First-principles data

yttrium metaborate (YB3O6) in #72 was studied in r²SCAN+SOC, where its hole eff. mass (directional harmonic avg.) equals 2.279 m_0. Within PBE, Hf2ZrCr2N5 in I4/mmm (on the lattice of Hf2ZrTi2N5) is found to have an electronic density of states near the Fermi level (within about 0.2 eV) of 0.362 states/eV per atom, a degree of spin polarisation around EF of 20.05 % and a largest atomic spin magnetic moment of 2.678 Bohr magnetons.